Computed values

With GGA-PBEsol, we obtain for Zr2TiAg3Zn3In3 [#35] a volume per atom of 17.8 Å3/atom. Calculations on NaBaBO3 [#12] with DD-r2SCANH+SOC yield a calculated energy band gap of 7.40 eV. With r²SCAN, we obtain for VFe3 [#221] ([111] axis strained uniaxially by +1%) (remark: doubtful; without LO-TO splitting) an ω_max(Γ) of 335 cm⁻¹. Calculations on CsZnI3 [#36] (pressurized to 6 GPa) with GGA-PBEsol yield a lowest optical-branch frequency at the BZ center (negative for an imaginary mode) of 16.87 cm⁻¹, a direction-averaged optical dielectric constant of 5.200 and a static refractive index n(0) averaged over directions of 2.280. With PBEsol+DMFT, we obtain for MoN2 [#194] ([1-100] axis strained uniaxially by +0.8%) a calculated energy band gap of 1.20 eV. With rSCAN, we obtain for Nb2PtPd [#123] a heat of formation of -0.51 eV per atom. With GGA-PBEsol, we obtain for Ru7Rh [#42] a volume per atom of 13.3 Å3/atom. With HISS, we obtain for L12 Pt3Cd a volume per atom of 15.8 Å3/atom. With MACE-MPA-0 (machine-learned potential), we obtain for InMnP [P4/nmm] a lowest optical-branch frequency at the BZ center (negative for an imaginary mode) of 86.09 cm⁻¹. Calculations on Ag6AsPS8 [#6] ([100] axis strained uniaxially by -2.4%) with GGA-PBEsol (remark: without LO-TO splitting) yield an ω_max(Γ) of 502 cm⁻¹. With GGA-PBEsol, we obtain for ordered Cd0.25Zn0.75Te [#25] a heat of formation of -0.39 eV per atom. Calculations on RuW3CN3 [#38] with HSE yield a calculated energy band gap of 0.00 eV. Calculations on Ga5NAs4 [#160] with r²SCAN (remark: without LO-TO splitting) yield an ω_max(Γ) of 584 cm⁻¹. Calculations on BaZrTe3 [#65] with MACE-MPA-0 (machine-learned potential) yield a heat of formation of -1.14 eV per atom. Calculations on CsRb2AsF6 [R3] (on the lattice of CsRb2SbF6) with mBEEF yield a calculated energy band gap of 5.02 eV. Calculations on VTe2 [#186] with GGA-PBEsol yield a DOS within ~0.2 eV of EF of 0.902 states/eV per atom, a spin polarization near EF of 74.42 % and a maximum local spin moment of 1.749 μ_B.